[DFT (r2SCAN)] Cs(UO2)2(C2O4)2(OH)·H2O in #11: volume = 15.0 Å³ per atom
[DFT (r2SCAN)] Mg2Ir5GaB2 in P4/mbm, neutral Ga vacancy, Ga-rich: formation energy before relaxation = 3.30 eV, change in net magnetic moment = 0.0 μB
[r²SCAN+rVV10] (110)-oriented Tb16B4Br23 surface in #12, outermost layer 5 Br (out of 9 Br), subsurface 5 Tb: electron work function = 4.14 eV
[DFT (r2SCAN)] orthorhombic Co2Si, isolated Ba solute atom (remark: it replaces Si): solution energy at the solubility limit = 6.92 eV, solute-induced volume change = 16.9 Å³ per solute atom
[DFT (r2SCAN)] (001)-oriented Ba2AgAu3Zn4 surface in #115, outermost layer a half layer of Ba, subsurface Au: electron work function = 2.03 eV
[DFT (r2SCAN)] zinc-blende SiGe in F-43m, As on Si's site next to interstitial F, an ordered alloy (remark: As_Si–F_i(+2) can rearrange into a lower defect): metastable (+2/+1) defect level above the top of the valence band = 0.14 eV
[hybrid DFT (HSE06)] Ga7Se10 in #155, As_Se center, on the 18f position with (x, y, z) = (0.03, 0.47, 0.39) (remark: further charges may be stable): (+1/-1) defect level above the top of the valence band = 0.61 eV, (+1/-1) defect level below the bottom of the conduction band = 1.95 eV
[DFT (r2SCAN)] (0001)-oriented LaPdAs surface in #194, outermost layer a half layer of La, subsurface PdAs: E_surf = 1.32 J m-2
[DFT (r2SCAN)] LaTi0.5Cr1.5Al20 in #227, randomly substituted solid solution: volume = 16.6 Å³ per atom
[DFT (r2SCAN)] Cu2Zn0.75Fe0.25SnS4 in I-42m, random alloy: ΔHf = -0.55 eV per atom
[r²SCAN+U] Mo4O11 in #7: nearest-neighbour Mo–O distance = 1.75 Å
[r²SCAN+rVV10] GaS in #187: monolayer thickness t (top to bottom atomic plane) = 4.58 Å, single-layer strain on separation from the parent crystal = 0.0 %, interlayer distance in the bulk crystal = 7.76 Å, shortest interlayer contact distance d_min = 3.79 Å
[DFT (r2SCAN)] YCuSb2 in P4/nmm, Cu and Sb on each other's sites, charge: 0: defect formation energy E_form of a closely spaced antisite pair = 3.08 eV
[r²SCAN with HSE06 band edges] Rb2SbB3O8 in P21/c, F on O's site, site 4e at 0.05 0.65 0.71: no-phonon line energy for hole trapping by the defect in charge state -1 = 3.32 eV, relaxation energy for hole capture in charge state -1 = 1.48 eV, average phonon energy ⟨ħω⟩ for hole trapping at a defect of charge -1 = 68 meV, ΔEb (classical, nonradiative hole capture, q = -1) = 0.57 eV, free-to-bound emission peak (radiative hole capture, initial q = -1) = 1.83 eV, free-to-bound emission linewidth at room temperature (hole capture in charge state -1) = 0.80 eV
[r²SCAN+rVV10] PtTe2 in P-3m1, dilute Co solute (remark: it replaces Pt): solution energy at the solubility limit = 0.00 eV, solute-induced volume change = -4.3 Å³ per solute atom
[DFT (r2SCAN)] (10-11)-oriented ScMn6Ge6 surface in #191, outermost layer 2 Ge, subsurface 3 Mn: isotropic surface stress f (tensile positive) = 0.5 N/m
[DFT (r2SCAN)] Y3Mg2Au3In in Amm2, (131) surface, ending in half a plane of MgAu over Y and, on the other side, ending in half a plane of MgAu over 2 Au: average surface energy of the two slab faces = 1.15 J m-2, mean tensile surface stress τ (in-plane average) = 0.7 N/m
[DFT (r2SCAN)] CdAsP in I212121, self-trapped hole (remark: no self-trapped carrier was found): polaron binding energy = 0.00 eV
[DFT (r2SCAN)] (10-11)-oriented Mg3Au surface in #165, outermost layer Mg, subsurface Au: electron work function = 3.58 eV
[DFT (r2SCAN)] La2IrAgZn in P21/m, (10-1) surface, ending in LaAg over La: Δz of surface La (positive away from the slab center) = 0.01 Å, Δz of surface Ag (positive away from the slab center) = -0.26 Å
[DFT (r2SCAN)] (10-10)-oriented MoNiP8 surface in #163, outermost layer MoP4, subsurface 2 P: isotropic surface stress f (tensile positive) = 0.8 N/m
[hybrid DFT (HSE06)] HfZrO4 in Pc, Al on Zr's site next to La on Hf's site, an ordered alloy (remark: the host may rearrange around Al_Zr–La_Hf(+2); shallow levels aren't counted): most positive stable net charge = 2 e
[DFT (r2SCAN)] type-II clathrate Ge, neutral Va_Ge center, at (0.07, 0.07, 0.37), Wyckoff 96g, in the Ge-rich regime: defect formation energy = 3.64 eV; vs expt.: Ge (diamond cubic, Fd-3m): vacancy formation energy 2 eV (approximate, charged vacancies, quenching)
[r²SCAN+rVV10] (10-11)-oriented Ba2NCl surface in #166, outermost layer a half layer of Cl, subsurface Ba: isotropic surface stress f (tensile positive) = 1.0 N/m
[r²SCAN+rVV10 with HSE06 band edges] Au3NbTe4 in #215, I_Te center, Δμ at the growth limit of lowest defect ΔHf: ΔHf (EF = E_VBM + Eg/2) = 2.00 eV
[DFT (r2SCAN)] (101)-oriented scheelite-type NaReO4 surface, outermost layer Na, subsurface O, from the bulk band edges: VBM depth below vacuum = 7.42 eV
[hybrid DFT (HSE06)] CdAlSbS in #160, Va_Cd center (remark: further charges may be stable): (-1/-2) defect level above the top of the valence band = 0.50 eV, (-1/-2) defect level below the bottom of the conduction band = 0.55 eV
[DFT (r2SCAN)] cubic GaAs, (S_As–S_As) defect complex (remark: the host may rearrange around S_As–S_As(0)): (+2/0) defect level above the top of the valence band = 0.92 eV
[r²SCAN with HSE06 band edges] Sr2P6O17 in P21, interstitial Li, in the growth that favours it most (remark: further charges may be stable): formation energy at the VBM for charge state +1 = -2.44 eV
[DD-RSH-CAM] Hf3ZrO8 in I-42m, Nb on Hf's site, site 2a at 0 0 0: (+1/0) defect level above the top of the valence band = 4.39 eV, (+1/0) defect level below the bottom of the conduction band = 2.82 eV, (0/-1) defect level above the top of the valence band = 4.94 eV, (0/-1) defect level below the bottom of the conduction band = 2.27 eV
[r²SCAN+rVV10] MgNi2Bi4 in #63: volume = 23.9 Å³ per atom
[r²SCAN with HSE06 band edges] AgCuAl2O4 in #187, Va_Cu center: number of unpaired electrons (q = 0) = 1, number of unpaired electrons (q = -1) = 0.00